DFT results

## gas-phase protonolysis TS for Mo(OH)2F4 + H2O → Mo(OH)3F3 + HF, singlet path
ωB97X-D3(BJ) results
length of the breaking Mo–F bond: 2.23 Å
Mayer bond order for the Mo-F bond being cleaved: 0.44
length of the breaking H–O bond: 1.27 Å
Mayer bond order for the H-O bond being cleaved: 0.36
incipient Mo–O bond distance: 2.05 Å
Mayer bond index for the forming Mo-O bond: 0.76

## gas-phase ligand exchange MoO2F2 + CH3CH(CH3)OH → MoO2(CH3CH(CH3)O)F + HF
ωB97X-D3(BJ) results
first reactant's reacting Mo–F bond length: 1.84 Å
first-reactant Mayer bond order for the Mo–F bond that undergoes reaction: 0.82
q(Mo) (Hirshfeld, reactant 1): 1.10 e
length of the hydrogen–oxygen bond that reacts in the second reactant: 0.96 Å
MBO(H–O) for the reacting bond in the second reactant: 0.98

## transition state of the gas-phase protolysis MoO2F2 + HN(CH3)2 → MoO2(N(CH3)2)F + HF, singlet path
ωB97X-D3(BJ) results
length of the breaking Mo–F bond: 2.46 Å
Mayer bond order for the Mo-F bond being cleaved: 0.27
length of the breaking H–N bond: 1.46 Å
Mayer bond order for the H-N bond being cleaved: 0.23
incipient Mo–N bond distance: 2.02 Å
Mayer bond index for the forming Mo-N bond: 0.81